Calculated properties

Crystal	Space group	Method	Im ε_inter at ħω = 0.5 eV	Im ε_inter at ħω = 0.75 eV	Im ε_inter at ħω = 1 eV	Im ε_inter at ħω = 1.25 eV	Im ε_inter at ħω = 1.5 eV	Im ε_inter at ħω = 2 eV
IrVSe₄	Cm, #8	r2SCAN+rVV10	8.8	18	7.4	4.6	6.5	11